Q: What does PBEsol give for Sn₂Ge₆Se₃STe₄ (space group Pm, monoclinic)?
A: The excess enthalpy over a mechanical mixture of R3m SnGe₃Se₂Te₂ and R3m SnGe₃S₂Te₂ is 0.758 meV per atom.